DFT results

Q: What does TASK give for Sc4SbBi3 (P2/c, #13)?
A: The electronic density of states near the Fermi level (within about 0.4 eV) is 0.127 states/eV per atom.

Task: estimate the rMS-RPBEl result for a substitutional B impurity at the C site (B_C) (site 6 of 6) in HfNb7Al2C6 (P3m1, #156) (16.7% B-doped).
Answer: electronic density of states near the Fermi level (within about 0.4 eV) 0.245 states/eV per atom

Task: estimate the DFT-PBEsol result for Ba2AgSn2 (C2/m, #12).
Answer: electronic density of states near the Fermi level (within about 0.4 eV) 0.583 states/eV per atom

Q: What does r2SCAN+SOC give for a substitutional Mg impurity at the Ir site (Mg_Ir) in A15 Nb3Ir (on 1 of 8 sublattice sites)?
A: The electronic density of states near the Fermi level (within about 0.4 eV) is 0.727 states/eV per atom.

In experiments on MnAl (τ, P4/mmm), the ordered moment is 1.94 μB (for Mn).
Q: What does v2-sregTM give for MnAl (Pm-3m)?
A: The electronic density of states near the Fermi level (within about 0.4 eV) is 0.895 states/eV per atom, the degree of spin polarisation around EF is -76.61 % and the maximum local spin moment is 1.882 μ_B.

Task: estimate the MS-B86bl result for a substitutional Zr impurity at the Al site (Zr_Al) (site 2 of 3) in FeAl6 (Cmcm, #63) (on 1 of 24 sublattice sites).
Answer: electronic density of states near the Fermi level (within about 0.4 eV) 0.353 states/eV per atom

Task: estimate the DFT (LDA) result for In substituting for Mg in MgY3Zn4 (R-3m) (1 in 4).
Answer: electronic density of states near the Fermi level (within about 0.4 eV) 0.623 states/eV per atom

Q: What does DFT-HSE06 give for a substitutional Bi impurity at the Si site (Bi_Si) (site 8 of 8) in Si4CGe3 (Pmm2, #25) (12.5% Bi-doped)?
A: The electronic density of states near the Fermi level (within about 0.4 eV) is 0.170 states/eV per atom.

Q: What does DFT-r2SCAN give for a substitutional Al impurity at the Pt site (Al_Pt) in L12 Pt3Ag (Pm-3m, #221) (on 1 of 24 sublattice sites)?
A: The electronic density of states near the Fermi level (within about 0.4 eV) is 0.770 states/eV per atom.

Q: What does DFT-PBEsol give for neutral antisite Zn on the Ni sublattice (Zn_Ni) in ScNi4Zn (F-43m, #216) (calculated in a cell of 24 atoms)?
A: The electronic density of states near the Fermi level (within about 0.4 eV) is 0.699 states/eV per atom.

Q: What does optPBE-vdW give for a substitutional Nb impurity at the Ti site (Nb_Ti) (site 2 of 2) in TiAl3 (I4/mmm, #139) (25% Nb-doped)?
A: The electronic density of states near the Fermi level (within about 0.4 eV) is 0.333 states/eV per atom.

Q: What does DFT-HSE06 give for a neutral As vacancy (next to 6 Ir and 3 Zr) in ZrIrAs (P31m) (27-atom cell)?
A: The electronic density of states near the Fermi level (within about 0.4 eV) is 0.289 states/eV per atom.

Task: estimate the DFT-r2SCAN result for SrPd2Bi (Pna21, #33).
Answer: electronic density of states near the Fermi level (within about 0.4 eV) 0.314 states/eV per atom

Task: estimate the DFT-PBEsol result for a substitutional Pt impurity at the Pd site (Pt_Pd) (next to 4 Mg and 8 Pd) in MgCoPd6 (P4/mmm, #123) (on 1 of 24 sublattice sites).
Answer: electronic density of states near the Fermi level (within about 0.4 eV) 1.108 states/eV per atom, degree of spin polarisation around EF -33.62 %, net μ_spin per cell 12.86 μ_B and maximum local spin moment 2.076 μ_B

Q: What does DFT-PBEsol give for Mg8Ag6Sn (R-3)?
A: The electronic density of states near the Fermi level (within about 0.4 eV) is 0.339 states/eV per atom, the Voigt–Reuss–Hill shear modulus is 24.76 GPa, the VRH Young's modulus is 65.21 GPa, the elastic modulus C11 is 90.42 GPa, the elastic modulus C12 is 48.71 GPa and the elastic modulus C13 is 35.74 GPa.

Q: What does DFT-PBEsol give for a neutral Ti vacancy in TiCo4Al3 (I4/mmm) (32-atom cell)?
A: The electronic density of states near the Fermi level (within about 0.4 eV) is 0.524 states/eV per atom, the net μ_spin per cell is 0.001 μ_B and the maximum local spin moment is 0.000 μ_B.

Q: What does DFT-PBEsol give for GdSnO (P4/nmm, #129) (remark: doubtful)?
A: The electronic density of states near the Fermi level (within about 0.4 eV) is 0.286 states/eV per atom.

Task: estimate the DFT-PBEsol result for SrAu3Sn3 (Pmmn, #59).
Answer: electronic density of states near the Fermi level (within about 0.4 eV) 0.328 states/eV per atom

Q: What does DFT-PBEsol give for Y substituting for La in LaAl4 (Immm) (1 in 5)?
A: The electronic density of states near the Fermi level (within about 0.4 eV) is 0.495 states/eV per atom.

Q: What does DFT-PBEsol give for a neutral Au-on-Ag antisite in AuAg (P-3m1) (36-atom cell) (remark: doubtful)?
A: The electronic density of states near the Fermi level (within about 0.4 eV) is 0.341 states/eV per atom.

Q: What does DFT-PBEsol give for Au6AgBi5In4 (Fmmm, #69)?
A: The electronic density of states near the Fermi level (within about 0.4 eV) is 0.377 states/eV per atom and the highest zone-center phonon frequency of the computed cell is 128.6 cm^-1.

Task: estimate the DFT-HSE06 result for a neutral vacancy on the Bi sublattice (V_Bi) (site 1 of 2) in Pd3Bi (Pmma, #51) (calculated in a cell of 32 atoms).
Answer: electronic density of states near the Fermi level (within about 0.4 eV) 0.374 states/eV per atom

Task: estimate the DFT-HSE06 result for a neutral vacancy on the Sn sublattice (V_Sn) (site 2 of 5) in ordered Sn0.3125Ge0.5625Si0.125 (Cm, #8) (calculated in a cell of 48 atoms).
Answer: electronic density of states near the Fermi level (within about 0.4 eV) 0.136 states/eV per atom

Q: What does DFT-PBEsol give for a substitutional As impurity at the Si site (As_Si) (site 2 of 3) in Sr2Pd3ZnSi4 (P-4m2, #115) (25% As-doped)?
A: The electronic density of states near the Fermi level (within about 0.4 eV) is 0.423 states/eV per atom.